Within HSE06 on r2SCAN geometries, an O atom (bonded to 3 In at 2.06 to 2.14 Å) in amorphous In-Ga-Zn oxide (In:Ga:Zn = 3:1:1) (defect-free, quenched sample 6) (remark: such values missed their lab check; a learned potential made the glass; the sign means little, as η is near 1) is found to have a nuclear quadrupole coupling constant C_Q of ¹⁷O of 4.01 MHz.
Within r2SCAN on HSE06 geometries, S on N's site next to Si on Al's site in wurtzite AlN (P63mc) (charge +1, spin 1/2, about Cs symmetry, nucleus: Si with 3 N at 1.77 to 1.78 Å and 1 S at 2.30 Å, part of the defect and with the most spin) is found to have a Voronoi atomic spin population ρ of 0.382 electrons.
An O atom (bonded to 1 Ga and 2 Zn at 1.82 to 1.98 Å) in amorphous oxide of Ga and Zn in the atomic ratio 1:2 (defect-free, quenched sample 7) was studied in r2SCAN (remark: such values missed their lab check; a learned potential made the glass; the sign means little, as η is near 1), where its nuclear quadrupole coupling constant C_Q of ¹⁷O equals 4.87 MHz and its electric-field-gradient (EFG) asymmetry η equals 0.91.
Within HSE06, Ag incorporated on the Mg sublattice (Ag_Mg) in Mg1 O1 (charge 0, spin 1/2, about D4h symmetry, nucleus: Mg with 6 O at 2.09 to 2.13 Å, 2.99 Å from the atom with the most spin, mean of 8 alike) is found to have a magnesium-25 quadrupole coupling constant eQV_zz/h of 1.72 MHz, an EFG asymmetry (V_xx − V_yy)/V_zz of 0.23 and a Voronoi atomic spin population ρ of -0.002 electrons.
Within r2SCAN, the P-Hf pair (P_Si–Hf_Si) in β-Si3N4 (No. 176) (charge -3) (remark: such values missed their lab check) is found to have an initial-state chemical shift of the nitrogen 1s binding energy for one atom 1.8 Å from the centre of the defect, referenced to the perfect lattice of -3.45 eV, an initial-state chemical shift of the nitrogen 1s binding energy for one atom 2.0 Å from the centre of the defect, referenced to the perfect lattice of -0.61 eV, an initial-state N 1s core-level binding-energy shift relative to the perfect crystal (single atom 2.4 Å from the defect center, lower value of the 2 inequivalent sites at that distance) of -2.24 eV, an initial-state N 1s core-level shift (CLS, binding-energy scale) from pristine bulk for one atom in the shell 2.4 Å from the defect center, higher in value of the shell's 2 site classes of -2.16 eV, an initial-state chemical shift of the silicon 2p binding energy for one atom 2.7 Å from the centre of the defect, referenced to the perfect lattice of -1.61 eV and an initial-state chemical shift of the nitrogen 1s binding energy for one atom 2.7 Å from the centre of the defect, referenced to the perfect lattice of -1.14 eV.
a free-standing θ-Al2O3(-201) slab (C2/m) with 6 cation layers (indexed on a 11.8 × 2.9 × 5.6 Å cell, 2×1 cell, with 2 H2O taken up on each face per 41 Å² cell) was studied in r2SCAN+rVV10 (remark: not checked against measurements; sensitive to the arrangement of H; the k-mesh can miss a band edge), where its electron affinity measured from the bulk E_C to the mean of the two surface vacuum levels equals 2.48 eV.
Within RPBE//r2SCAN+rVV10, the reaction AlCH3(g) + H* → AlH(CH3)* (insertion in a surface bond) at a surface In atom on InN(0001) with adsorbed H (H on three top atoms in four, 1.30 nm² cell) (remark: not checked against measurements; a carrier lies partly on the slab's underside) is found to have an E_a (relative to the adsorbed state) of 0.43 eV, a ΔE‡ measured from the infinitely separated reactants of -1.09 eV and a reverse barrier of 0.65 eV.
Within PBEsol + SOC + Landauer transport, interstitial C at an asymmetric Σ75 (3 -4 0)/(2 -11 10) GB in fcc Ir, 52.2° (site ranked 145 of 160 from the most stable by a learned potential, 0.9 solute atoms per nm²) (remark: the same calculation in r2SCAN missed its lab check on pure metals' clean boundaries; it moved off that site as it relaxed) is found to have a solute contribution to the specific grain boundary resistance of 0.030 fΩ m², a specific resistance (resistance × area) of 0.642 fΩ m², an average reflection probability R for electrons incident from the (3 -4 0) grain of 55.7 %, an average reflection probability R for electrons incident from the (2 -11 10) grain of 55.1 % and a Landauer conductance per unit area of 0.8630 ×10¹⁵ S/m².
monoclinic (P21/c) Hf0.5Zr0.5O2 with Mg on 6.25% of the cation sites and Nb on 12.5% of the cation sites (stress-free, one quasi-random Hf13Zr13Nb4Mg2O64 cell) was studied in r2SCAN (remark: not checked against measurements), where its direction-averaged optical permittivity equals 4.82.
The O-B pair (O_As–B_Ga) in As1 Ga1 (charge -1, Cs symmetry, local vibrational mode: the highest of 4, mainly a stretch of O-B) was studied in r2SCAN, where its harmonic vibrational frequency equals 1321 cm⁻¹, its harmonic vibrational frequency (64-site supercell, single k-point) equals 1307 cm⁻¹, its harmonic wavenumber ν̃ after ¹¹B → ¹⁰B isotope substitution of the defect boron atom equals 1360 cm⁻¹ and its harmonic wavenumber after ¹⁶O → ¹⁸O isotopic substitution of the defect's oxygen equals 1291 cm⁻¹.
Within RPBE on rescaled r2SCAN geometries, (100) cleavage through a layer of interstitial H in Mo (No. 229) (2.52 H per nm² or 1 per 4 primitive cells of the plane, neutral cell, cut between atomic planes 1.58 Å apart) (remark: not checked against measurements; may be of another magnetic state) is found to have a change in rigid work of separation per H atom relative to the pure crystal of -1.63 eV, a maximum traction under rigid separation (estimated at the r2SCAN peak-traction opening) of 34.7 GPa and a relative change in peak traction compared with the pure crystal, estimated at the r2SCAN peak opening of -6.6 %.
Within r2SCAN+rVV10//rev-vdW-DF2, the reaction cyclo[CH(SiH2)CHCHCHCH]* → (Cp)* + SiH2* on Si/Ti-terminated Ti5Si3(0001) (remark: not checked against measurements; run without spin, with rev-vdW-DF2's change with spin added; the program warned about an electronic state) is found to have a ΔE_r (each adsorbed species calculated separately) of -0.99 eV.
(110) cleavage of V (No. 229) (cut between atomic planes 2.11 Å apart) was studied in r2SCAN (remark: r2SCAN probably overstates the clean faces' magnetism), where its maximum local magnetic moment at a rigid opening of 1.05 Å equals 0.42 μB, its maximum local magnetic moment at a rigid opening of 1.4 Å equals 0.54 μB, its maximum local magnetic moment at a rigid opening of 1.9 Å equals 0.74 μB, its maximum local magnetic moment at a rigid opening of 2.6 Å equals 0.84 μB, its maximum local magnetic moment at a rigid opening of 3.6 Å equals 0.85 μB and its max. atomic magnetic moment (rigid cleavage, fully separated) equals 0.86 μB.
Within r2SCAN, a substrate-free layer, 0.85 nm thick, parallel to the (110) plane of Al1 Os1 (No. 221) (4 atomic layers) (remark: this method missed its lab check on elements' work functions) is found to have a Φ of 4.88 eV.
Within r2SCAN, an additional Cl atom in a-Ta4N5 (in one cell, at the highest saddle of the easiest endless path, with nearby atoms Ta 2.36, N 2.38, N 2.43, N 2.52, N 2.52, Ta 2.58, Ta 2.63, Ta 2.99 Å away, without zero-point energy) (remark: not checked against measurements; a most stable site has a host atom moved to another place, and a lower one may have been missed; for H in metallic glasses such barriers are mostly above the measured ones; a learned potential made the glass) is found to have a diffusion activation energy of 4.65 eV.
The reaction H(g) + Cl* → HCl(g) (abstraction by a radical) at a surface C atom on otherwise H-covered diamond(001)-2×1 (a neighbouring C bears H, 1.01 nm² cell) was studied in r2SCAN+rVV10 (remark: this method missed its lab check on barriers), where its E_a (relative to the adsorbed state) equals 0.10 eV, its ΔE‡ measured from the infinitely separated reactants equals 0.01 eV, its E_b,rev referenced to the adsorbed products equals 0.88 eV and its effective energy barrier including the desorption step (largest climb from any state to any later state) equals 0.18 eV.